Computed values

formula & symmetry & case & theory & result \\
\hline
HfPtS₂Se₂ & Cm, #8 & - & rVV10 & electron effective mass 0.41 m₀ \\
chromium titanium aluminum carbide & P6₃/mmc, #194 & shear strain of +2.25% between the [112̄0] and [0001] directions & hybrid DFT (HSE06) & net magnetic moment μ 0.7 Bohr magnetons per atom \\
Al₂AsGa₂N₃ & P3m1, #156 & - & DFT (r2SCAN) & unit-cell edge length a 3.329 Å; cell parameter along the c axis 11.18 Å; theoretical density 4.804 g/cm³; mean nearest-neighbour (NN) spacing 1.971 Å; shortest bond length from As to its first coordination sphere 2.299 Å; maximum distance from As to its first-shell neighbors 2.456 Å \\
V2Co & P-3m1 & - & PET-OMat-S (machine-learned potential) & elastic stiffness c44 62.64 GPa; Poisson's ratio (Hill) 0.331; polycrystalline longitudinal sound velocity 6.078 km s⁻¹; transverse sound velocity vt of the polycrystalline aggregate 3.054 km s⁻¹; θD from elastic constants 441.1 K \\